Simulation summary

PBEsol, fully quasi-harmonic gives D022 Al3Hf a PBEsol orientation-averaged coefficient of linear thermal expansion α at room temperature in the full quasiharmonic approximation of 10.9 ppm/K.
DFT-HSE06 predicts that Hg2Mo2O7 (P-1) has a computed minimum direct energy gap of 3.39 eV.
DFT-HSE06 predicts that monoclinic LaKSiSe4 (P2_1) has a computed band gap of 2.99 eV.
DFT-r2SCAN gives tetragonal CsHS (P4/nmm) a calculated density of 3.43 g/cm^3, an energy above the lowest-energy combination of other phases of 18 meV/atom and an atomization energy per atom of 2.91 eV per atom.